First-principles data

Compound  Space group  Case  Theory  Result
Bi2CaNbO6  R3, no. 146  -  WC  density of states N(E) averaged over approximately E_F ± 0.2 eV 0.222 states/eV per atom
Al4IrRh3  P4/mmm, no. 123  (110) biaxial strain, ε = -2%  LDA  density of states N(E) averaged over approximately E_F ± 0.2 eV 0.295 states/eV per atom
Co2Fe5Mn  I4/mmm, no. 139  -  LAK  density of states N(E) averaged over approximately E_F ± 0.2 eV 0.584 states/eV per atom; spin polarization near the Fermi level -61.55 %; highest spin moment of any atom 2.983 μ_B
Zr2GeAsTe2  P-4m2  -  rev-vdW-DF2  density of states N(E) averaged over approximately E_F ± 0.2 eV 0.348 states/eV per atom